TlBi3O4I2 (space group Amm2) by r2SCAN shifted to the HSE06 gap → long-wavelength refractive index 2.48, electronic contribution to the dielectric constant 6.14, real refractive index (589 nm) 2.65, Δn(λ → ∞) 0.150, birefringence (λ = 589 nm) 0.200, direct absorption edge (α = 1 μm⁻¹) 3.00 eV
Cs4TlCa3Br12 (space group Im-3m) by r2SCAN+rVV10 → electron effective mass 2.30 m0